Computed values

Within r2SCAN+rVV10, Cs2MgTiS4 (Fddd) is found to have an electron effective mass of 2.40 electron masses.

Ba3RuO6 (C2/m) was studied in HSE, where its electron effective mass equals 3.80 electron masses.

Within r²SCAN, Sm2SnS5 (Pbam) is found to have an electron effective mass of 0.24 electron masses.

Within r²SCAN, green phase BaDy2CuO5 is found to have an electron effective mass of 14.00 electron masses.

Zn2Pt3O8 (C2/m) was studied in r²SCAN, where its electron effective mass equals 1.20 electron masses.

La2AuAlTe5 (Cmc21) was studied in r2SCAN+rVV10, where its electron effective mass equals 0.44 electron masses.

RbNbCl6 (R-3) was studied in r2SCAN+rVV10, where its electron effective mass equals 3.80 electron masses.

K3PaSn2S6 (C2/m) was studied in r2SCAN+rVV10, where its electron effective mass equals 48.00 electron masses.

Within r²SCAN, NdCoH6 (R-3m) is found to have an electron effective mass of 0.67 electron masses.

K8Sb2Po (Immm) was studied in r2SCAN+rVV10, where its electron effective mass equals 0.19 electron masses.

SrTeS3 (P21/m) was studied in r2SCAN+rVV10, where its electron effective mass equals 0.26 electron masses.

Mn3TeO6 (R-3) was studied in r2SCAN+U, where its electron effective mass equals 0.40 electron masses.

Within r²SCAN, BaMnS3 (C2/c) is found to have an electron effective mass of 1.10 electron masses.

Ni(NH3)4(SCN)2 (C2/m) was studied in r2SCAN+rVV10, where its electron effective mass equals 5.30 electron masses.

Li3BaReN3 (R-3) was studied in r²SCAN, where its electron effective mass equals 0.92 electron masses.

Within r2SCAN+U, Sr2FeSbO6 (Fm-3m) is found to have an electron effective mass of 5.10 electron masses.

C2H8NO6P (P21/c) was studied in r2SCAN+rVV10, where its electron effective mass equals 39.00 electron masses.

Within r²SCAN, Ag3SbO4 (P4122) is found to have an electron effective mass of 0.40 electron masses.

Within r2SCAN+rVV10, FrTlTe2 (I4/mcm) is found to have an electron effective mass of 0.29 electron masses.

Within r2SCAN+rVV10, Cs3Ca2At2Cl5 (I4/mmm) is found to have an electron effective mass of 0.39 electron masses.

Y2Cr2O7 (I41/a) was studied in r2SCAN+U, where its electron effective mass equals 3.50 electron masses.

Within r²SCAN, YInO3 (P63cm) is found to have an electron effective mass of 0.41 electron masses.

Within r2SCAN+rVV10, RbAgAu2S2 (C2/m) is found to have an electron effective mass of 0.40 electron masses.

Ag2HgSnSe2S2 (C2) was studied in r2SCAN+rVV10, where its electron effective mass equals 0.08 electron masses.

Within r2SCAN+rVV10, K2BiScTe4 (P2/m) is found to have an electron effective mass of 0.86 electron masses.

Within r²SCAN, Ca2Ag3AsO6 (C2/m) is found to have an electron effective mass of 0.48 electron masses.

TlPbBr3 (R3c) was studied in r2SCAN+rVV10, where its electron effective mass equals 1.00 electron masses.

NaFeF3 (Cmcm) was studied in r2SCAN+U, where its electron effective mass equals 0.59 electron masses.

CsMgAuS2 (Cmme) was studied in r2SCAN+rVV10, where its electron effective mass equals 0.44 electron masses.

Within r2SCAN+rVV10, Nb3SBrCl6 (P3m1) is found to have an electron effective mass of 3.70 electron masses.

Na3PaS4 (Cmmm) was studied in r²SCAN, where its electron effective mass equals 8.60 electron masses.

Within r2SCAN+rVV10, UCl3·7H2O (P-1) is found to have an electron effective mass of 0.78 electron masses.